According to HSE06-D3(BJ)//r2SCAN+rVV10 with a ωB97M-V cluster correction, the etch step (*Si)3SiBr + Cl(g) → Si-Cl-Si, with the radical bridging the two atoms whose bond has parted (Cl• breaking the Si-Si back bond) on Si(111), with one Br on each top Si atom (1.15 nm² cell) (remark: r2SCAN+rVV10 missed its lab check on barriers; a higher saddle may lie on the way; a lower path may exist; any barrier to the etchant's arrival is left out; semilocal DFT tends to lower or remove radicals' barriers; the saddle covers only a later part of the step; without the halogen atom's spin-orbit coupling) has an apparent activation barrier relative to the separated reactants of 0.75 eV.
At the r2SCAN on r2SCAN+rVV10 geometries level, the reaction Si-N + HBr → Si-Br + H-N of one molecule with one Si-N bond in amorphous Si4O5N2 (at one 1.73 Å bond picked as typical, with the attacked Si bonded to 3 O and 1 N, and the leaving N to 3 Si at angles of 111° and 117° to the bond) (remark: barely checked against measurements; a learned potential made the glass; probably about 0.2 eV too low, to judge by coupled cluster on molecules; the highest of 2 saddles; the attacked bond doesn't fully break) shows a relative TS energy ΔETS (w.r.t. the gas-phase reactant and guest-free glass) of 2.33 eV and an activation energy relative to the molecule's lowest-energy state next to the bond of 2.43 eV.
According to r2SCAN on r2SCAN+rVV10 geometries, the reaction Si-O + HCl → Si-Cl + H-O of one molecule with one Si-O bond in SiO₂ glass of ordinary density modelled by the bond-switching method (mean over 3 typical bonds) (remark: barely checked against measurements; the glass is a bond-switching model; probably about 0.2 eV too low, to judge by coupled cluster on molecules; at some sites the attacked bond doesn't fully break) has a relative TS energy ΔETS (w.r.t. the gas-phase reactant and guest-free glass) of 2.08 eV and an activation energy relative to the molecule's lowest-energy state next to the bond of 1.84 eV.
At the PBE0-D3(BJ) on r2SCAN+rVV10 geometries level, the reaction Si-CH3 + CH3OH → Si-OCH3 + CH4 of one molecule with one Si-CH3 bond in amorphous SiC:H with a hydrogen content of 42 at.% (simulation cell Si₄₀C₄₄H₆₀) (at one 1.89 Å bond picked for a low product, with the attacked Si bonded to 4 C, and the leaving C to 3 H and 1 Si at angles of 104°, 109° and 122° to the bond) (remark: barely checked against measurements; the glass is a bond-switching model; probably about 0.2 eV too low, to judge by coupled cluster on molecules) shows a relative TS energy ΔETS (w.r.t. the gas-phase reactant and guest-free glass) of 2.36 eV and an activation energy relative to the molecule's lowest-energy state next to the bond of 2.64 eV.
At the rev-vdW-DF2 on r2SCAN+rVV10 geometries level, the reaction Zr-O + HBr → Zr-Br + H-O of one molecule with one Zr-O bond in ZrO₂ with an amorphous structure (lowest found in a search over such bonds) (remark: barely checked against measurements; a learned potential made the glass; probably about 0.2 eV too low, to judge by coupled cluster on molecules; the search is unsure in glasses with a metal; the molecule may have easier ways to react) shows a relative TS energy ΔETS (w.r.t. the gas-phase reactant and guest-free glass) of 1.27 eV.
According to r2SCAN on r2SCAN+rVV10 geometries, the reaction Si-N + H2 → Si-H + H-N of one molecule with one Si-N bond in amorphous SiCN:H dielectric whose H atomic fraction is 21% (represented by Si₄₆N₃₂C₂₆H₂₈) (at one 1.79 Å bond picked as typical, with the attacked Si bonded to 4 N, and the leaving N to 3 Si at angles of 115° and 124° to the bond) (remark: barely checked against measurements; the glass is a bond-switching model; this glass's gap and easiest reactions may be those of defects; probably about 0.2 eV too low, to judge by coupled cluster on molecules) has a relative TS energy ΔETS (w.r.t. the gas-phase reactant and guest-free glass) of 2.53 eV and an activation energy relative to the molecule's lowest-energy state next to the bond of 1.96 eV.
According to PBE0-D3(BJ) on r2SCAN+rVV10 geometries, the reaction Al-O + NH3 → Al-NH2 + H-O of one molecule with one Al-O bond in Al₃O₃N with an amorphous structure (at one 1.77 Å bond picked as typical, with the attacked Al bonded to 3 O and 1 N, and the leaving O to 3 Al at angles of 112° and 114° to the bond) (remark: barely checked against measurements; a learned potential made the glass; other bonds change too; probably about 0.2 eV too low, to judge by coupled cluster on molecules; the search is unsure in glasses with a metal; the attacked bond doesn't fully break; a higher saddle may lie on the way) has a relative TS energy ΔETS (w.r.t. the gas-phase reactant and guest-free glass) of 2.98 eV.
According to r2SCAN on r2SCAN+rVV10 geometries, the reaction Si-O + NH3 → Si-NH2 + H-O of one molecule with one Si-O bond in a-SiO_x with x = 1.5 (simulation cell: Si₄₄O₆₆) (at one 1.63 Å bond picked for a low product, with the attacked Si bonded to 4 O, and the leaving O to 2 Si at an angle of 153° to the bond) (remark: barely checked against measurements; the glass is a bond-switching model; probably about 0.2 eV too low, to judge by coupled cluster on molecules) has a relative TS energy ΔETS (w.r.t. the gas-phase reactant and guest-free glass) of 1.07 eV and an activation energy relative to the molecule's lowest-energy state next to the bond of 1.23 eV.
According to HSE06-D3(BJ)//r2SCAN+rVV10, the etch step (*N)2(*NH)Si(SH) + HCl(g) → (*N)2(*NH)SiCl + H2S(g) (HCl replacing SH) on NH₂/NH-terminated β-Si₃N₄(0001) (6.0 NH₂/nm², 6.0 NH/nm²) (1.50 nm² cell) (remark: r2SCAN+rVV10 missed its lab check on barriers; a higher saddle may lie on the way; a lower path may exist; the saddle may be that of another motion) has a transition state energy ETS referenced to the free reactants of 1.35 eV and an activation energy of the reverse reaction starting from the adsorbed products of 1.96 eV.
At the r2SCAN+rVV10 level, the reaction Si-H + H2 → Si-H + H2 of one molecule with one Si-H bond in amorphous silicon nitride with excess silicon and 13 at.% incorporated H (SiN:H, simulated as Si₅₂N₅₆H₁₆) (at one 1.48 Å bond picked for a low product, with the attacked Si bonded to 2 H and 2 N, and the leaving H to 1 Si) (remark: barely checked against measurements; the glass is a bond-switching model; other bonds change too; probably about 0.2 eV too low, to judge by coupled cluster on molecules) shows a relative TS energy ΔETS (w.r.t. the gas-phase reactant and guest-free glass) of 2.49 eV and an activation energy relative to the molecule's lowest-energy state next to the bond of 2.51 eV.
At the PBE0-D3(BJ) on r2SCAN+rVV10 geometries level, the reaction Si-O + H2S → Si-SH + H-O of one molecule with one Si-O bond in Si₂N₂O with an amorphous structure (at one 1.61 Å bond picked as typical, with the attacked Si bonded to 1 O and 3 N, and the leaving O to 2 Si at an angle of 163° to the bond) (remark: barely checked against measurements; a learned potential made the glass; other bonds change too; probably about 0.2 eV too low, to judge by coupled cluster on molecules; the highest of 2 saddles; a higher saddle may lie on the way) shows a relative TS energy ΔETS (w.r.t. the gas-phase reactant and guest-free glass) of 3.14 eV.
At the r2SCAN+rVV10 level, the reaction B-C + CH3OH → B-OCH3 + H-C of one molecule with one B-C bond in SiBCN glass (H atomic fraction 8%, model stoichiometry Si₂₈B₂₄N₅₄C₈H₁₀) (at one 1.6 Å bond picked as typical, with the attacked B bonded to 2 N and 1 C, and the leaving C to 2 B and 2 Si at angles of 92°, 118° and 121° to the bond) (remark: barely checked against measurements; the glass is a bond-switching model; this glass's gap and easiest reactions may be those of defects; probably about 0.2 eV too low, to judge by coupled cluster on molecules) shows a relative TS energy ΔETS (w.r.t. the gas-phase reactant and guest-free glass) of 2.37 eV.
According to rev-vdW-DF2 on r2SCAN+rVV10 geometries, the reaction Si-O + H2S → Si-SH + H-O of one molecule with one Si-O bond in low-k organosilicate glass (SiCOH) with a 1:3 CH3:Si ratio (Si₃₀C₁₀O₅₅H₃₀ supercell) (at one 1.63 Å bond picked for a low product, with the attacked Si bonded to 3 O and 1 C, and the leaving O to 2 Si at an angle of 151° to the bond) (remark: barely checked against measurements; the glass is a bond-switching model; probably about 0.2 eV too low, to judge by coupled cluster on molecules) has a relative TS energy ΔETS (w.r.t. the gas-phase reactant and guest-free glass) of 1.51 eV and an activation energy relative to the molecule's lowest-energy state next to the bond of 1.42 eV.
At the r2SCAN+rVV10 level, the reaction Ta-N + CH3OH → Ta-OCH3 + H-N of one molecule with one Ta-N bond in Ta₃N₅ with an amorphous structure (at one 1.98 Å bond picked for a low transition state, with the attacked Ta bonded to 5 N, and the leaving N to 3 Ta at angles of 95° and 159° to the bond) (remark: barely checked against measurements; a learned potential made the glass; other bonds change too; probably about 0.2 eV too low, to judge by coupled cluster on molecules; the search is unsure in glasses with a metal; the attacked bond doesn't fully break) shows a relative TS energy ΔETS (w.r.t. the gas-phase reactant and guest-free glass) of 1.06 eV.
According to r2SCAN on r2SCAN+rVV10 geometries, the reaction As-Se + HF → As-F + H-Se of one molecule with one As-Se bond in As₂Se₃ with an amorphous structure (at one 2.43 Å bond picked for a low product, with the attacked As bonded to 3 Se, and the leaving Se to 2 As at an angle of 88° to the bond) (remark: barely checked against measurements; a learned potential made the glass; other bonds change too; probably about 0.2 eV too low, to judge by coupled cluster on molecules; the highest of 3 saddles) has a relative TS energy ΔETS (w.r.t. the gas-phase reactant and guest-free glass) of 1.18 eV and an activation energy relative to the molecule's lowest-energy state next to the bond of 1.48 eV.
According to r2SCAN+rVV10, the reaction In-O + H2 → In-H + H-O of one molecule with one In-O bond in amorphous In2O3 (at one 2.13 Å bond picked for a low transition state, with the attacked In bonded to 5 O, and the leaving O to 4 In at angles of 102°, 112° and 141° to the bond) (remark: barely checked against measurements; a learned potential made the glass; other bonds change too; probably about 0.2 eV too low, to judge by coupled cluster on molecules; the search is unsure in glasses with a metal; reducing the cations instead may be far more favourable; includes a lasting rearrangement of the glass) has a relative TS energy ΔETS (w.r.t. the gas-phase reactant and guest-free glass) of 0.85 eV.
At the rev-vdW-DF2 on r2SCAN+rVV10 geometries level, the reaction Si-CH3 + H2S → Si-SH + CH4 of one molecule with one Si-CH3 bond in organosilicate glass (SiCOH) with CH3/Si = 1 (Si₂₂C₂₂O₃₃H₆₆ model) (at one 1.84 Å bond picked for a low transition state, with the attacked Si bonded to 3 O and 1 C, and the leaving C to 3 H and 1 Si at angles of 111°, 111° and 112° to the bond) (remark: barely checked against measurements; the glass is a bond-switching model; probably about 0.2 eV too low, to judge by coupled cluster on molecules) shows a relative TS energy ΔETS (w.r.t. the gas-phase reactant and guest-free glass) of 1.81 eV and an activation energy relative to the molecule's lowest-energy state next to the bond of 2.26 eV.
According to PBE0-D3(BJ) on r2SCAN+rVV10 geometries, the reaction Ge-Se + HCl → Ge-Cl + H-Se of one molecule with one Ge-Se bond in GeSe with an amorphous structure (at one 2.43 Å bond picked as typical, with the attacked Ge bonded to 2 Se and 1 Ge, and the leaving Se to 2 Ge at an angle of 104° to the bond) (remark: barely checked against measurements; a learned potential made the glass; probably about 0.2 eV too low, to judge by coupled cluster on molecules; the attacked bond doesn't fully break) has a relative TS energy ΔETS (w.r.t. the gas-phase reactant and guest-free glass) of 0.91 eV and an activation energy relative to the molecule's lowest-energy state next to the bond of 0.67 eV.
According to rev-vdW-DF2 on r2SCAN+rVV10 geometries, the reaction S-S + NH3 → S-NH2 + H-S of one molecule with one S-S bond in GeS₂ with an amorphous structure (at one 2.06 Å bond picked as typical, with the attacked S bonded to 2 S, and the leaving S to 1 S and 1 Ge at an angle of 96° to the bond) (remark: barely checked against measurements; a learned potential made the glass; probably about 0.2 eV too low, to judge by coupled cluster on molecules) has a relative TS energy ΔETS (w.r.t. the gas-phase reactant and guest-free glass) of 1.28 eV and an activation energy relative to the molecule's lowest-energy state next to the bond of 1.74 eV.
At the rev-vdW-DF2 on r2SCAN+rVV10 geometries level, the reaction Al-O + NH3 → Al-NH2 + H-O of one molecule with one Al-O bond in LaAlO₃ with an amorphous structure (mean over 3 typical bonds) (remark: barely checked against measurements; a learned potential made the glass; probably about 0.2 eV too low, to judge by coupled cluster on molecules; the search is unsure in glasses with a metal; at some sites the attacked bond doesn't fully break; at some sites it includes a lasting rearrangement of the glass) shows a relative TS energy ΔETS (w.r.t. the gas-phase reactant and guest-free glass) of 2.20 eV.
According to PBE0-D3(BJ) on r2SCAN+rVV10 geometries, the reaction Si-O + H2 → Si-H + H-O of one molecule with one Si-O bond in MgSiO₃ with an amorphous structure (mean over 3 typical bonds) (remark: barely checked against measurements; a learned potential made the glass; probably about 0.2 eV too low, to judge by coupled cluster on molecules; the search is unsure in glasses with a metal; at some sites a higher saddle may lie on the way) has a relative TS energy ΔETS (w.r.t. the gas-phase reactant and guest-free glass) of 2.43 eV.
At the HSE06-D3(BJ)//r2SCAN+rVV10 level, the reaction PH2C(CH3)3(g) → PHC(CH3)3* + H* (dissociative adsorption) at the two atoms of one dimer (bare As and bare As) on bare GaAs(001)-β2(2×4) (the dimer is a top one, 2.55 nm² cell) (remark: r2SCAN+rVV10 missed its lab check on barriers) shows a relative energy of the transition state (zero = separated reactants) of 0.24 eV and a ΔE‡_rev (referenced to an intermediate) of 0.94 eV.
According to rev-vdW-DF2 on r2SCAN+rVV10 geometries, the reaction Si-O + NH3 → Si-NH2 + H-O of one molecule with one Si-O bond in amorphous HfSiO4 (at one 1.59 Å bond picked for a low product, with the attacked Si bonded to 4 O, and the leaving O to 1 Si and 1 Hf at an angle of 103° to the bond) (remark: barely checked against measurements; a learned potential made the glass; probably about 0.2 eV too low, to judge by coupled cluster on molecules; the search is unsure in glasses with a metal; the highest of 2 saddles) has a relative TS energy ΔETS (w.r.t. the gas-phase reactant and guest-free glass) of 0.65 eV and an activation energy relative to the molecule's lowest-energy state next to the bond of 1.00 eV.
According to rev-vdW-DF2 on r2SCAN+rVV10 geometries, the reaction Si-O + HBr → Si-Br + H-O of one molecule with one Si-O bond in amorphous SiOCN with 11% H (modelled as Si40O40N18C10H14) (lowest found in a search over such bonds) (remark: barely checked against measurements; the glass is a bond-switching model; probably about 0.2 eV too low, to judge by coupled cluster on molecules) has a relative TS energy ΔETS (w.r.t. the gas-phase reactant and guest-free glass) of 0.33 eV.
According to rev-vdW-DF2 on r2SCAN+rVV10 geometries, the reaction Si-O + NH3 → Si-NH2 + H-O of one molecule with one Si-O bond in CaMgSi₂O₆ with an amorphous structure (at one 1.68 Å bond picked as typical, with the attacked Si bonded to 4 O, and the leaving O to 2 Si and 1 Ca at angles of 89° and 124° to the bond) (remark: barely checked against measurements; a learned potential made the glass; other bonds change too; probably about 0.2 eV too low, to judge by coupled cluster on molecules; the search is unsure in glasses with a metal; the highest of 2 saddles; includes a lasting rearrangement of the glass) has a relative TS energy ΔETS (w.r.t. the gas-phase reactant and guest-free glass) of 1.91 eV.
At the PBE0-D3(BJ) on r2SCAN+rVV10 geometries level, the reaction Si-O + HF → Si-F + H-O of one molecule with one Si-O bond in Na₂Si₂O₅ with an amorphous structure (at one 1.57 Å bond picked for a low transition state, with the attacked Si bonded to 4 O, and the leaving O to 1 Si and 3 Na at angles of 94°, 99° and 127° to the bond) (remark: barely checked against measurements; a learned potential made the glass; other bonds change too; probably about 0.2 eV too low, to judge by coupled cluster on molecules; the search is unsure in glasses with a metal; the attacked bond doesn't fully break; a higher saddle may lie on the way) shows a relative TS energy ΔETS (w.r.t. the gas-phase reactant and guest-free glass) of -0.63 eV.
At the r2SCAN on r2SCAN+rVV10 geometries level, the reaction B-O + HBr → B-Br + H-O of one molecule with one B-O bond in amorphous Si₂₈B₆P₄O₇₅ (BPSG, 3 B : 2 P : 14 Si) (at one 1.36 Å bond picked as typical, with the attacked B bonded to 3 O, and the leaving O to 1 B and 1 Si at an angle of 137° to the bond) (remark: barely checked against measurements; the glass is a bond-switching model; probably about 0.2 eV too low, to judge by coupled cluster on molecules; the attacked bond doesn't fully break) shows a relative TS energy ΔETS (w.r.t. the gas-phase reactant and guest-free glass) of 1.52 eV and an activation energy relative to the molecule's lowest-energy state next to the bond of 1.04 eV.
According to r2SCAN on r2SCAN+rVV10 geometries, the reaction Ge-Se + HBr → Ge-Br + H-Se of one molecule with one Ge-Se bond in amorphous GeSe2 (at one 2.36 Å bond picked as typical, with the attacked Ge bonded to 4 Se, and the leaving Se to 2 Ge at an angle of 102° to the bond) (remark: barely checked against measurements; a learned potential made the glass; probably about 0.2 eV too low, to judge by coupled cluster on molecules) has a relative TS energy ΔETS (w.r.t. the gas-phase reactant and guest-free glass) of 1.39 eV and an activation energy relative to the molecule's lowest-energy state next to the bond of 0.45 eV.
At the r2SCAN on r2SCAN+rVV10 geometries level, the reaction Si-Si + NH3 → Si-NH2 + H-Si of one molecule with one Si-Si bond in a-SiO_x with x = 1.75 (simulation cell: Si₄₀O₇₀) (at one 2.31 Å bond picked as typical, with the attacked Si bonded to 3 O and 1 Si, and the leaving Si to 3 O and 1 Si at angles of 104°, 112° and 113° to the bond) (remark: barely checked against measurements; the glass is a bond-switching model; other bonds change too; probably about 0.2 eV too low, to judge by coupled cluster on molecules) shows a relative TS energy ΔETS (w.r.t. the gas-phase reactant and guest-free glass) of 3.56 eV.
At the r2SCAN+rVV10 level, the reaction Si-O + CH3OH → Si-OCH3 + H-O of one molecule with one Si-O bond in porous OSG (SiCOH) network of composition Si₂₇C₁₈O₄₅H₅₄ with three Si atoms for every two methyl groups (mean over 3 typical bonds) (remark: barely checked against measurements; the glass is a bond-switching model; probably about 0.2 eV too low, to judge by coupled cluster on molecules) shows a relative TS energy ΔETS (w.r.t. the gas-phase reactant and guest-free glass) of 1.32 eV and an activation energy relative to the molecule's lowest-energy state next to the bond of 1.77 eV.
At the r2SCAN+rVV10 level, the etch step *Ta + *OH + HF(g) → *Ta-F + H2O(g) (HF turning OH into H2O) on amorphous Ta2O5 with 4.7 OH per nm² (at a site with one Ta that starts bonded to O at 1.90, O at 1.90, O at 1.90, O at 2.04, O at 2.09 and O at 2.10 Å, 1.27 nm² cell) (remark: not checked against measurements; a higher saddle may lie on the way; one patch of a glass that a learned potential made; the saddle covers only a later part of the step; the surface is metastable, as it has a lower form) shows a transition state energy ETS referenced to the free reactants of -0.56 eV.
According to rev-vdW-DF2 on r2SCAN+rVV10 geometries, the reaction Zr-O + H2 → Zr-H + H-O of one molecule with one Zr-O bond in Zr₂Al₂O₇ with an amorphous structure (at one 2.17 Å bond picked as typical, with the attacked Zr bonded to 7 O, and the leaving O to 1 Al and 2 Zr at angles of 97° and 107° to the bond) (remark: barely checked against measurements; a learned potential made the glass; other bonds change too; probably about 0.2 eV too low, to judge by coupled cluster on molecules; the search is unsure in glasses with a metal; the attacked bond doesn't fully break) has a relative TS energy ΔETS (w.r.t. the gas-phase reactant and guest-free glass) of 2.31 eV and an activation energy relative to the molecule's lowest-energy state next to the bond of 1.71 eV.